Relaxed structures from a DFT study of a vacancy of Mo beside O on Te's site in free-standing monolayer 2H-MoTe2

They can include metastable forms and reference structures, such as a clean host or a free molecule. Learned potentials proposed many of the starting structures, and made any amorphous part.

A slab (Mo35OTe71, charge +2), relaxed in r2SCAN+rVV10:
107
Lattice="21.2375 0 0 -10.6187 18.3922 0 0 0 20" pbc="T T F"
Te -8.546 17.107 7.847
Te 3.643 2.167 8.085
Te 1.756 5.172 8.241
Te -7.004 14.225 8.162
Te 10.554 14.243 8.211
Te -5.19 17.387 8.168
Te 7.149 2.075 8.275
Te -1.771 5.077 8.345
Te 8.882 5.123 8.32
Te 5.338 5.181 8.28
Te 14.17 8.146 8.325
Te 3.543 8.205 8.313
Te 7.086 8.191 8.323
Te 10.624 8.161 8.325
Te -5.281 11.2 8.29
Te -1.757 11.227 8.328
Te 1.765 11.243 8.35
Te 5.288 11.236 8.343
Te 8.814 11.221 8.318
Te 12.388 11.196 8.275
Te -3.496 14.296 8.281
Te 0.018 14.309 8.344
Te 6.994 14.266 8.335
Te -1.727 17.386 8.312
Te 14.222 2.05 8.402
Te 10.667 2.057 8.353
Te 12.422 5.1 8.371
Te 15.963 5.081 8.423
Te -3.539 8.147 8.363
Te -0.01 8.16 8.373
Te 3.531 14.313 8.377
Te 1.792 17.388 8.388
Te 5.31 17.386 8.391
Te 8.777 17.313 8.451
Te 17.897 2.043 8.581
Te 0.711 0.76 9.035
Mo 3.546 0.074 9.809
Mo 1.788 3.136 9.926
Mo 12.408 15.263 9.916
Mo 5.315 3.087 10.014
Mo -7.07 12.258 10.043
Mo -5.333 15.352 9.999
Mo 7.068 0.024 10.063
Mo 8.866 3.084 10.119
Mo 3.525 6.14 10.085
Mo 7.098 6.141 10.108
Mo 10.629 6.134 10.138
Mo -1.786 9.202 10.15
Mo 1.788 9.188 10.139
Mo 5.307 9.185 10.133
Mo 8.858 9.193 10.122
Mo 12.401 9.186 10.108
Mo 15.914 9.194 10.126
Mo 7.057 12.242 10.141
Mo -3.545 12.263 10.096
Mo -0.014 12.261 10.141
Mo 10.627 12.255 10.059
Mo 8.837 15.229 10.069
Mo -1.775 15.346 10.109
Mo 10.609 0.019 10.15
Mo 14.171 0.014 10.203
Mo 12.419 3.061 10.176
Mo 15.95 3.068 10.238
Mo -3.481 6.132 10.202
Mo -0.027 6.069 10.16
Mo 14.179 6.15 10.169
Mo 3.532 12.251 10.156
Mo 1.759 15.329 10.168
Mo 5.293 15.34 10.184
Mo 7.019 18.308 10.285
Mo -1.689 3.358 10.376
O -0.066 2.617 10.65
Te -9.119 17.42 11.444
Te 3.47 2.026 11.714
Te -7.103 14.341 11.791
Te 10.669 14.308 11.826
Te -5.452 17.42 11.755
Te 7.042 2.059 11.866
Te 10.606 2.059 11.948
Te 1.788 5.025 11.885
Te 5.307 5.095 11.86
Te 8.849 5.117 11.926
Te 3.549 8.149 11.927
Te 0.013 8.174 11.927
Te 7.092 8.171 11.921
Te 10.631 8.186 11.922
Te 14.151 8.203 11.945
Te 1.754 11.233 11.941
Te 5.305 11.219 11.945
Te 8.877 11.246 11.903
Te -5.333 11.273 11.888
Te -1.797 11.261 11.931
Te 12.402 11.259 11.864
Te -3.597 14.345 11.853
Te -0.037 14.312 11.937
Te 7.094 14.292 11.945
Te 8.854 17.339 11.906
Te -1.826 17.391 11.907
Te 14.159 2.051 12.01
Te 17.784 2.063 12.032
Te 12.391 5.123 11.953
Te 15.933 5.137 11.985
Te -3.565 8.224 11.955
Te 3.521 14.287 11.963
Te 1.737 17.377 11.966
Te 5.236 17.332 12.053
Te -1.763 5.271 12.153

A slab (Mo35OTe71, charge +2), relaxed in r2SCAN+rVV10:
107
Lattice="21.2375 0 0 -10.6187 18.3922 0 0 0 20" pbc="T T F"
Te -8.582 17.195 7.918
Te 0.42 1.086 8.022
Te 3.588 2.043 8.156
Te -7.044 14.266 8.198
Te 10.594 14.253 8.174
Te -5.204 17.366 8.198
Te 7.11 2.05 8.29
Te 10.643 2.052 8.335
Te 1.713 5 8.312
Te -1.804 5.064 8.349
Te 5.302 5.113 8.287
Te 8.852 5.112 8.319
Te 12.39 5.11 8.345
Te -0.011 8.135 8.339
Te 3.526 8.135 8.317
Te -3.549 8.155 8.343
Te 7.069 8.167 8.308
Te 10.608 8.162 8.308
Te 14.153 8.165 8.321
Te -5.291 11.218 8.28
Te -1.753 11.215 8.323
Te 1.782 11.22 8.33
Te 5.307 11.229 8.317
Te 8.827 11.223 8.299
Te 12.388 11.21 8.272
Te -3.501 14.29 8.284
Te 0.035 14.298 8.321
Te 3.571 14.318 8.349
Te 7.08 14.323 8.302
Te -1.718 17.372 8.308
Te 14.192 2.067 8.377
Te 17.8 2.089 8.436
Te 15.922 5.112 8.378
Te 1.809 17.386 8.354
Te 5.351 17.42 8.35
Te 8.868 17.425 8.354
Mo 3.578 0.009 9.932
Mo 12.343 15.306 9.943
Mo 1.693 2.861 9.962
Mo -7.075 12.261 10.049
Mo -5.321 15.349 10.021
Mo 8.95 15.32 10.027
Mo 10.634 0.012 10.131
Mo 5.275 3.046 10.054
Mo 8.846 3.068 10.114
Mo -0.064 6.073 10.141
Mo 3.507 6.056 10.094
Mo 7.06 6.121 10.105
Mo 10.608 6.138 10.125
Mo 14.148 6.148 10.149
Mo -1.773 9.173 10.132
Mo 1.77 9.158 10.122
Mo 5.302 9.171 10.112
Mo 8.844 9.187 10.104
Mo 12.374 9.196 10.099
Mo 15.913 9.209 10.114
Mo 3.556 12.247 10.123
Mo -3.545 12.253 10.089
Mo 0.01 12.253 10.119
Mo 7.082 12.27 10.103
Mo 10.626 12.279 10.05
Mo -1.752 15.325 10.1
Mo 1.786 15.329 10.135
Mo 5.357 15.37 10.135
Mo -3.534 18.389 10.072
Mo 14.196 0.016 10.161
Mo 17.712 0.041 10.194
Mo 12.389 3.075 10.151
Mo 15.944 3.099 10.195
Mo -3.539 6.132 10.175
Mo -1.801 3.239 10.33
O -0.183 2.498 10.583
Te -9.095 17.506 11.484
Te 3.459 1.977 11.789
Te 1.722 4.915 11.844
Te 10.665 14.324 11.842
Te -7.129 14.353 11.795
Te -5.362 17.377 11.817
Te 9.026 17.5 11.796
Te 7.044 2.035 11.876
Te 10.603 2.049 11.933
Te 5.287 5.067 11.885
Te 8.829 5.109 11.913
Te 12.367 5.126 11.94
Te 0.008 8.148 11.925
Te 3.533 8.11 11.901
Te -3.569 8.217 11.937
Te 7.074 8.164 11.907
Te 10.61 8.188 11.913
Te 14.137 8.21 11.922
Te -1.778 11.244 11.905
Te 1.78 11.221 11.913
Te 5.328 11.229 11.909
Te -5.332 11.275 11.889
Te 8.869 11.254 11.877
Te 12.39 11.266 11.861
Te -3.572 14.323 11.856
Te 0.002 14.301 11.916
Te 3.575 14.303 11.914
Te 7.171 14.352 11.884
Te -1.783 17.369 11.898
Te 1.78 17.372 11.935
Te 14.149 2.058 11.963
Te 17.702 2.074 12.034
Te 15.899 5.148 11.97
Te 5.335 17.371 11.978
Te -1.795 5.219 12.082

A slab (Mo35OTe71, charge +2), relaxed in r2SCAN+rVV10:
107
Lattice="21.2375 0 0 -10.6187 18.3922 0 0 0 20" pbc="T T F"
Te 0.004 2.283 7.918
Te -1.784 5.195 8.325
Te 1.791 5.195 8.325
Te 10.622 14.228 8.349
Te 7.042 2.036 8.435
Te 14.202 2.036 8.435
Te 3.439 2.054 8.397
Te 17.807 2.054 8.399
Te 5.315 5.094 8.403
Te 8.851 5.08 8.433
Te 12.394 5.08 8.434
Te 15.929 5.094 8.404
Te 7.081 8.146 8.421
Te 10.622 8.134 8.443
Te 14.163 8.146 8.421
Te -3.549 8.209 8.393
Te 3.555 8.209 8.393
Te 0.003 8.254 8.359
Te -5.322 11.247 8.435
Te 5.328 11.248 8.435
Te 8.851 11.201 8.435
Te 12.393 11.201 8.436
Te -1.775 11.284 8.411
Te 1.781 11.284 8.411
Te -7.1 14.286 8.402
Te -3.566 14.334 8.439
Te 0.003 14.346 8.44
Te 3.572 14.335 8.44
Te 7.106 14.287 8.403
Te -5.396 17.384 8.436
Te -1.791 17.394 8.444
Te 1.798 17.394 8.444
Te 5.403 17.385 8.437
Te 10.622 2.043 8.454
Te -9.064 17.36 8.522
Te 9.072 17.361 8.523
Mo -1.528 3.108 10.063
Mo 1.536 3.107 10.062
Mo 0.004 6.188 10.118
Mo 3.386 0.008 10.203
Mo 7.022 0.006 10.232
Mo 10.622 0.003 10.242
Mo 14.223 0.006 10.233
Mo 17.858 0.008 10.204
Mo 5.233 3.055 10.206
Mo 8.819 3.052 10.24
Mo 12.425 3.052 10.24
Mo 16.011 3.055 10.207
Mo -3.548 6.148 10.174
Mo 3.554 6.149 10.173
Mo 7.076 6.105 10.222
Mo 10.622 6.09 10.238
Mo 14.169 6.105 10.223
Mo -1.768 9.222 10.189
Mo 1.774 9.223 10.189
Mo 5.322 9.186 10.216
Mo 8.839 9.163 10.23
Mo 12.405 9.163 10.23
Mo 15.922 9.186 10.217
Mo -3.547 12.279 10.223
Mo 0.003 12.284 10.215
Mo 3.553 12.279 10.222
Mo 7.113 12.27 10.229
Mo 10.622 12.254 10.227
Mo 14.13 12.27 10.229
Mo 8.924 15.19 10.221
Mo 12.32 15.19 10.22
Mo -5.381 15.334 10.227
Mo 5.387 15.335 10.227
Mo -1.792 15.353 10.233
Mo 1.798 15.353 10.233
O 0.004 2.354 10.958
Te 3.311 2.085 11.939
Te 17.933 2.086 11.939
Te -1.714 5.106 11.922
Te 1.721 5.105 11.922
Te -9.084 17.373 11.916
Te 9.092 17.373 11.917
Te 7.005 2.046 12.022
Te 10.622 2.045 12.031
Te 14.24 2.046 12.022
Te 5.27 5.095 12.002
Te 8.836 5.087 12.037
Te 12.408 5.087 12.037
Te 15.974 5.095 12.003
Te 7.066 8.144 12.028
Te 10.622 8.14 12.025
Te 14.178 8.143 12.028
Te -3.519 8.173 11.993
Te 0.003 8.184 11.971
Te 3.526 8.173 11.993
Te -5.314 11.237 12.011
Te 5.32 11.237 12.011
Te 8.853 11.202 12.024
Te 12.391 11.202 12.024
Te -1.767 11.252 12.008
Te 1.774 11.252 12.008
Te -3.572 14.327 12.017
Te 0.003 14.328 12.015
Te 3.578 14.327 12.017
Te -5.426 17.396 12.004
Te -1.8 17.391 12.029
Te 1.807 17.391 12.029
Te 5.433 17.396 12.005
Te 10.622 14.223 12.082
Te -7.105 14.298 12.051
Te 7.111 14.298 12.052

A slab (Mo35OTe71, charge +2), relaxed in r2SCAN+rVV10:
107
Lattice="21.2375 0 0 -10.6187 18.3922 0 0 0 20" pbc="T T F"
Te 0.004 2.291 7.912
Te -1.786 5.201 8.323
Te 1.791 5.202 8.325
Te 7.042 2.04 8.439
Te 14.203 2.039 8.439
Te 3.437 2.057 8.398
Te 17.808 2.056 8.4
Te 5.316 5.098 8.404
Te 8.851 5.083 8.439
Te 12.393 5.083 8.439
Te 15.928 5.097 8.407
Te 7.082 8.149 8.426
Te 10.622 8.137 8.449
Te 14.162 8.149 8.426
Te -3.55 8.214 8.396
Te 3.557 8.214 8.394
Te 0.003 8.261 8.359
Te 8.852 11.204 8.442
Te 12.392 11.204 8.441
Te -5.323 11.251 8.44
Te -1.776 11.289 8.413
Te 1.781 11.289 8.414
Te 5.328 11.251 8.438
Te 10.621 14.229 8.353
Te -7.1 14.289 8.405
Te -3.566 14.338 8.444
Te 3.573 14.338 8.444
Te 7.106 14.289 8.407
Te 0.003 14.35 8.444
Te -5.396 17.387 8.437
Te -1.792 17.398 8.449
Te 1.798 17.398 8.45
Te 5.403 17.387 8.439
Te 10.622 2.046 8.458
Te -9.062 17.36 8.521
Te 9.072 17.362 8.53
Mo -1.528 3.115 10.06
Mo 1.533 3.113 10.061
Mo 0.001 6.193 10.117
Mo 3.388 0.009 10.203
Mo 7.019 0.009 10.235
Mo 10.621 0.008 10.246
Mo 14.225 0.009 10.237
Mo 17.855 0.008 10.207
Mo 5.232 3.06 10.207
Mo 8.82 3.055 10.245
Mo 12.425 3.054 10.245
Mo 16.011 3.059 10.209
Mo 7.074 6.107 10.226
Mo 10.622 6.093 10.244
Mo 14.169 6.109 10.227
Mo -3.546 6.152 10.175
Mo 3.555 6.154 10.174
Mo -1.768 9.228 10.191
Mo 1.775 9.226 10.191
Mo 5.321 9.19 10.22
Mo 8.839 9.165 10.236
Mo 12.405 9.166 10.236
Mo 15.921 9.189 10.221
Mo -3.547 12.282 10.227
Mo 0.002 12.288 10.219
Mo 3.554 12.282 10.226
Mo 7.112 12.273 10.234
Mo 10.623 12.258 10.232
Mo 14.13 12.274 10.234
Mo 8.923 15.19 10.225
Mo 12.321 15.191 10.223
Mo -5.383 15.339 10.229
Mo 5.388 15.339 10.231
Mo -1.791 15.357 10.237
Mo 1.797 15.356 10.237
O 0.003 2.357 10.953
Te 3.308 2.088 11.937
Te 17.937 2.089 11.939
Te -1.713 5.11 11.923
Te 1.719 5.11 11.92
Te -9.089 17.379 11.911
Te 9.087 17.374 11.921
Te 7.002 2.05 12.024
Te 10.622 2.048 12.036
Te 14.242 2.05 12.026
Te 5.267 5.098 12.005
Te 8.834 5.09 12.041
Te 12.409 5.09 12.042
Te 15.976 5.098 12.006
Te 7.064 8.146 12.032
Te 10.622 8.143 12.032
Te 14.179 8.146 12.034
Te -3.518 8.176 11.995
Te 0.003 8.188 11.971
Te 3.525 8.176 11.995
Te -5.314 11.24 12.015
Te 5.319 11.239 12.016
Te 8.853 11.205 12.029
Te 12.391 11.205 12.03
Te -1.767 11.255 12.011
Te 1.773 11.255 12.01
Te -3.573 14.331 12.02
Te 0.003 14.331 12.019
Te 3.578 14.33 12.021
Te -5.429 17.4 12.008
Te -1.802 17.395 12.033
Te 1.807 17.394 12.033
Te 5.433 17.4 12.011
Te 10.622 14.228 12.088
Te -7.106 14.303 12.056
Te 7.11 14.3 12.056

A slab (Mo35OTe71, net moment 2 μB), relaxed in r2SCAN+rVV10:
107
Lattice="21.2375 0 0 -10.6187 18.3922 0 0 0 20" pbc="T T F"
Te 0.016 2.284 7.93
Te -1.782 5.2 8.334
Te 1.793 5.205 8.338
Te 17.839 2.05 8.438
Te 3.442 2.067 8.398
Te 5.306 5.1 8.424
Te 15.943 5.092 8.42
Te 14.167 8.15 8.445
Te -3.545 8.213 8.414
Te 3.551 8.216 8.41
Te 7.079 8.151 8.448
Te 0.003 8.26 8.376
Te 5.321 11.249 8.447
Te -5.321 11.253 8.444
Te -1.778 11.292 8.428
Te 1.778 11.29 8.431
Te 10.618 14.213 8.4
Te -7.113 14.302 8.42
Te -0.001 14.349 8.448
Te 7.103 14.29 8.424
Te -5.411 17.387 8.436
Te 5.401 17.373 8.432
Te 7.039 2.038 8.454
Te 10.624 2.042 8.464
Te 14.216 2.033 8.455
Te 8.849 5.082 8.455
Te 12.402 5.079 8.459
Te 10.623 8.136 8.456
Te 8.843 11.197 8.455
Te 12.397 11.198 8.454
Te -3.572 14.341 8.457
Te 3.569 14.335 8.459
Te -9.098 17.388 8.521
Te -1.798 17.397 8.461
Te 1.801 17.396 8.466
Te 9.076 17.363 8.527
Mo -1.495 3.146 10.082
Mo 1.573 3.131 10.065
Mo 0.001 6.195 10.132
Mo 3.394 0.014 10.203
Mo 7.007 0 10.241
Mo 5.232 3.06 10.217
Mo 16.013 3.065 10.22
Mo 7.068 6.105 10.239
Mo 14.186 6.105 10.238
Mo -3.536 6.155 10.191
Mo 3.544 6.166 10.193
Mo -5.308 9.2 10.231
Mo -1.765 9.232 10.204
Mo 1.772 9.228 10.204
Mo 5.31 9.197 10.233
Mo 8.848 9.159 10.248
Mo 12.399 9.157 10.246
Mo 10.62 12.215 10.245
Mo -3.554 12.282 10.234
Mo -0.002 12.296 10.229
Mo 3.554 12.278 10.237
Mo 7.092 12.26 10.246
Mo 14.146 12.269 10.242
Mo 8.903 15.21 10.239
Mo 12.326 15.223 10.236
Mo -5.386 15.345 10.235
Mo 1.784 15.348 10.246
Mo 5.376 15.339 10.242
Mo -1.786 15.353 10.243
Mo 3.62 18.388 10.246
Mo 7.206 18.352 10.218
Mo 10.618 0.008 10.253
Mo 8.827 3.048 10.253
Mo 12.423 3.04 10.253
Mo 10.623 6.097 10.253
O 0.014 2.386 10.983
Te 3.301 2.093 11.941
Te 17.965 2.084 11.925
Te -1.708 5.12 11.948
Te 1.719 5.113 11.935
Te -9.115 17.417 11.914
Te 9.099 17.392 11.925
Te 6.999 2.044 12.025
Te 10.623 2.042 12.045
Te 14.252 2.042 12.029
Te 5.263 5.097 12.012
Te 8.835 5.087 12.044
Te 12.416 5.085 12.04
Te 15.986 5.094 12.017
Te 7.063 8.148 12.034
Te 10.624 8.14 12.044
Te 14.183 8.148 12.034
Te -3.516 8.179 12.004
Te 0.003 8.19 11.982
Te 3.521 8.181 12.011
Te -5.312 11.244 12.029
Te 5.311 11.239 12.032
Te 8.843 11.199 12.04
Te 12.401 11.2 12.037
Te -1.772 11.261 12.017
Te 1.769 11.259 12.016
Te -3.578 14.336 12.02
Te -0.003 14.333 12.032
Te 3.571 14.329 12.026
Te -5.446 17.403 12.017
Te -1.809 17.394 12.032
Te 1.807 17.393 12.032
Te 5.427 17.386 12.039
Te 10.621 14.216 12.07
Te -7.112 14.31 12.056
Te 7.105 14.299 12.062

A slab (Mo35OTe71), relaxed in r2SCAN+rVV10:
107
Lattice="21.2375 0 0 -10.6187 18.3922 0 0 0 20" pbc="T T F"
Te 0.006 2.393 7.879
Te -1.795 5.229 8.343
Te 1.804 5.229 8.34
Te 3.422 2.046 8.42
Te 17.829 2.044 8.423
Te 5.303 5.095 8.438
Te 15.943 5.094 8.44
Te -3.544 8.221 8.433
Te 3.553 8.222 8.432
Te 0.004 8.277 8.388
Te 10.623 14.181 8.419
Te 7.03 2.036 8.478
Te 10.623 2.038 8.487
Te 14.218 2.035 8.479
Te 8.847 5.077 8.48
Te 12.4 5.076 8.481
Te 7.076 8.146 8.477
Te 10.623 8.128 8.479
Te 14.17 8.146 8.478
Te -5.316 11.248 8.467
Te 5.324 11.249 8.467
Te 8.846 11.184 8.487
Te 12.399 11.183 8.486
Te -1.776 11.298 8.459
Te 1.784 11.299 8.459
Te -7.12 14.288 8.466
Te -3.573 14.34 8.486
Te 3.582 14.34 8.487
Te 7.128 14.287 8.467
Te 0.005 14.353 8.474
Te -5.42 17.379 8.47
Te -1.8 17.396 8.492
Te 1.809 17.396 8.492
Te 5.428 17.379 8.469
Te -9.113 17.361 8.558
Te 9.122 17.36 8.561
Mo -1.525 3.149 10.059
Mo 1.538 3.148 10.058
Mo 0.005 6.211 10.134
Mo 5.212 3.06 10.233
Mo 16.036 3.058 10.234
Mo -3.544 6.166 10.214
Mo 3.554 6.166 10.212
Mo -1.762 9.23 10.227
Mo 1.77 9.231 10.226
Mo -7.257 18.386 10.229
Mo 7.264 18.382 10.231
Mo 6.996 0.002 10.267
Mo 10.623 0.009 10.278
Mo 14.25 0.001 10.268
Mo 8.824 3.041 10.276
Mo 12.422 3.041 10.276
Mo 7.06 6.093 10.261
Mo 10.623 6.092 10.278
Mo 14.187 6.092 10.262
Mo 8.852 9.142 10.276
Mo 12.395 9.142 10.276
Mo -5.297 9.201 10.259
Mo 5.306 9.201 10.258
Mo 7.086 12.244 10.273
Mo 10.624 12.203 10.276
Mo 14.159 12.244 10.272
Mo -3.557 12.281 10.264
Mo 0.004 12.303 10.256
Mo 3.566 12.28 10.264
Mo 8.956 15.202 10.266
Mo 12.291 15.201 10.266
Mo -5.381 15.345 10.267
Mo -1.784 15.35 10.272
Mo 1.793 15.35 10.272
Mo 5.39 15.345 10.268
O 0.005 2.382 10.94
Te 3.271 2.084 11.947
Te 17.977 2.083 11.947
Te -1.706 5.118 11.939
Te 1.716 5.117 11.937
Te -9.114 17.383 11.945
Te 9.121 17.383 11.946
Te 6.985 2.047 12.045
Te 14.262 2.047 12.045
Te 5.256 5.09 12.037
Te 15.99 5.089 12.038
Te -3.511 8.181 12.034
Te 0.005 8.189 12.003
Te 3.519 8.181 12.033
Te -1.767 11.262 12.04
Te 1.775 11.262 12.04
Te -5.454 17.404 12.041
Te 5.462 17.403 12.044
Te 10.623 2.041 12.069
Te 8.831 5.081 12.066
Te 12.415 5.08 12.066
Te 7.058 8.139 12.056
Te 10.623 8.129 12.075
Te 14.188 8.139 12.056
Te -5.305 11.236 12.065
Te 5.313 11.235 12.066
Te 8.842 11.185 12.065
Te 12.404 11.184 12.065
Te 10.623 14.188 12.121
Te -7.119 14.294 12.074
Te -3.577 14.335 12.051
Te 0.004 14.337 12.06
Te 3.585 14.334 12.051
Te 7.128 14.295 12.075
Te -1.81 17.396 12.055
Te 1.819 17.396 12.055

A slab (Mo35OTe71, net moment 4 μB), relaxed in r2SCAN+rVV10:
107
Lattice="21.2375 0 0 -10.6187 18.3922 0 0 0 20" pbc="T T F"
Te 0.002 2.274 7.931
Te -1.781 5.172 8.302
Te 1.783 5.172 8.301
Te -7.042 14.288 8.332
Te 7.043 14.288 8.332
Te 7.046 2.044 8.428
Te 14.194 2.044 8.428
Te 3.453 2.064 8.397
Te 10.62 2.053 8.43
Te 17.787 2.064 8.398
Te 5.313 5.107 8.388
Te 8.848 5.099 8.426
Te 12.391 5.098 8.426
Te 15.926 5.107 8.388
Te -3.546 8.197 8.38
Te 0.001 8.231 8.352
Te 3.547 8.197 8.381
Te 7.081 8.166 8.407
Te 10.619 8.167 8.427
Te 14.158 8.166 8.407
Te -5.311 11.244 8.413
Te 5.312 11.244 8.413
Te 8.84 11.232 8.414
Te 12.398 11.232 8.414
Te -1.771 11.272 8.393
Te 1.772 11.272 8.392
Te -3.546 14.33 8.426
Te 0.001 14.334 8.41
Te 3.547 14.329 8.426
Te -5.35 17.37 8.386
Te -1.782 17.396 8.428
Te 1.783 17.396 8.428
Te 5.351 17.37 8.386
Te 10.619 14.295 8.45
Te -9.006 17.379 8.519
Te 9.006 17.379 8.519
Mo -1.548 3.131 10.071
Mo 1.553 3.132 10.069
Mo 0.002 6.156 10.105
Mo 3.516 -0.001 10.178
Mo 10.62 0.018 10.222
Mo 5.247 3.084 10.19
Mo 8.831 3.059 10.222
Mo 12.408 3.059 10.222
Mo 15.992 3.085 10.19
Mo -3.534 6.14 10.16
Mo 3.535 6.139 10.161
Mo 7.064 6.126 10.206
Mo 10.62 6.121 10.22
Mo 14.175 6.126 10.205
Mo -5.307 9.189 10.195
Mo -1.767 9.212 10.172
Mo 1.768 9.213 10.172
Mo 5.308 9.189 10.196
Mo 8.834 9.19 10.211
Mo 12.405 9.191 10.21
Mo 10.619 12.221 10.206
Mo -7.074 12.291 10.204
Mo -3.538 12.267 10.2
Mo 0.001 12.279 10.195
Mo 3.539 12.267 10.2
Mo 7.075 12.291 10.204
Mo -8.718 15.228 10.196
Mo 8.72 15.228 10.196
Mo -5.36 15.337 10.203
Mo -1.766 15.349 10.211
Mo 1.767 15.349 10.211
Mo 5.361 15.337 10.203
Mo -3.589 18.387 10.213
Mo 3.591 18.386 10.213
Mo 7.104 18.39 10.178
O 0 2.349 10.938
Te -9.048 17.407 11.81
Te 9.05 17.407 11.81
Te 3.331 2.084 11.913
Te 17.909 2.084 11.913
Te -1.716 5.102 11.93
Te 1.718 5.101 11.931
Te 0.001 8.17 11.947
Te 7.01 2.05 11.994
Te 14.229 2.049 11.994
Te 10.62 2.054 12.017
Te 5.27 5.11 11.988
Te 8.834 5.106 12.008
Te 12.406 5.106 12.009
Te 15.97 5.11 11.987
Te -3.52 8.166 11.972
Te 3.521 8.166 11.972
Te 7.066 8.167 12.003
Te 10.62 8.175 12.002
Te 14.174 8.167 12.003
Te -5.305 11.236 11.988
Te -1.766 11.244 11.985
Te 1.767 11.244 11.986
Te 5.306 11.236 11.989
Te 8.838 11.238 12.001
Te 12.401 11.238 12.001
Te -3.552 14.323 11.984
Te 0 14.317 12.002
Te 3.553 14.323 11.984
Te 10.619 14.306 11.951
Te -5.383 17.381 12.011
Te -1.79 17.391 12.004
Te 1.792 17.391 12.005
Te 5.384 17.38 12.012
Te -7.048 14.292 12.069
Te 7.05 14.291 12.069

A slab (Mo35OTe71, net moment 2 μB), relaxed in r2SCAN+rVV10:
107
Lattice="21.2375 0 0 -10.6187 18.3922 0 0 0 20" pbc="T T F"
Te -8.61 17.123 7.913
Te 3.533 2.181 8.223
Te 1.72 5.205 8.236
Te -7.014 14.225 8.213
Te -5.209 17.373 8.2
Te 7.099 2.068 8.326
Te 5.305 5.156 8.324
Te -5.281 11.206 8.315
Te 12.388 11.185 8.308
Te 10.545 14.226 8.255
Te -3.502 14.305 8.313
Te 14.249 2.044 8.441
Te 10.66 2.052 8.388
Te -1.755 5.12 8.381
Te 8.86 5.104 8.367
Te 12.421 5.084 8.394
Te 15.978 5.071 8.421
Te 10.619 8.142 8.353
Te 14.176 8.134 8.359
Te -3.531 8.171 8.368
Te -0.011 8.21 8.369
Te 3.528 8.202 8.355
Te 7.072 8.172 8.354
Te 5.281 11.234 8.365
Te 8.81 11.205 8.351
Te -1.758 11.253 8.354
Te 1.765 11.266 8.368
Te 0.017 14.327 8.369
Te 3.535 14.323 8.407
Te 7.007 14.267 8.366
Te -1.741 17.395 8.357
Te 1.796 17.393 8.413
Te 5.329 17.387 8.425
Te 8.812 17.307 8.499
Te 17.963 2.036 8.582
Te 0.708 0.768 9.228
Mo -7.076 18.374 9.869
Mo 1.637 3.26 10.032
Mo 12.39 15.241 9.959
Mo -5.327 15.352 10.04
Mo 7.04 0.011 10.104
Mo 5.295 3.094 10.081
Mo 3.498 6.132 10.116
Mo 7.069 6.133 10.145
Mo -5.307 9.201 10.145
Mo 8.849 9.171 10.148
Mo 12.396 9.171 10.132
Mo -7.066 12.242 10.075
Mo 10.625 12.233 10.093
Mo -3.55 12.274 10.122
Mo 8.838 15.207 10.121
Mo -1.776 15.345 10.14
Mo 10.616 0.017 10.182
Mo 8.85 3.059 10.156
Mo 12.424 3.056 10.201
Mo 16.018 3.066 10.243
Mo 10.629 6.118 10.166
Mo 14.187 6.119 10.183
Mo -3.516 6.168 10.196
Mo 0.005 6.161 10.163
Mo -1.78 9.224 10.164
Mo 1.766 9.223 10.158
Mo 5.304 9.191 10.157
Mo 7.045 12.233 10.163
Mo -0.008 12.284 10.163
Mo 3.53 12.257 10.178
Mo 1.758 15.339 10.194
Mo 5.302 15.335 10.21
Mo 3.559 18.389 10.229
Mo -1.549 3.31 10.346
Mo 7.056 18.301 10.303
O -0.014 2.508 11.004
Te -9.099 17.383 11.533
Te 3.399 2.016 11.747
Te -7.104 14.325 11.821
Te -5.458 17.405 11.821
Te 7.018 2.047 11.909
Te 5.273 5.096 11.906
Te 8.836 5.103 11.947
Te 3.529 8.16 11.936
Te 7.077 8.163 11.949
Te 10.628 8.169 11.945
Te 14.163 8.182 11.949
Te 8.866 11.228 11.922
Te 12.404 11.238 11.891
Te -5.328 11.265 11.914
Te -1.795 11.277 11.946
Te -3.595 14.345 11.888
Te 10.666 14.278 11.867
Te -1.828 17.392 11.931
Te 17.876 2.049 12.024
Te 10.613 2.055 11.976
Te 14.209 2.055 12.01
Te 1.759 5.107 11.969
Te 12.401 5.111 11.975
Te 15.96 5.123 11.997
Te -3.552 8.227 11.971
Te 0.003 8.214 11.955
Te 5.296 11.219 11.969
Te 1.752 11.253 11.966
Te -0.034 14.324 11.965
Te 3.524 14.294 11.983
Te 7.088 14.271 11.975
Te 8.857 17.296 11.978
Te 1.747 17.38 11.996
Te -1.757 5.26 12.087
Te 5.266 17.334 12.07
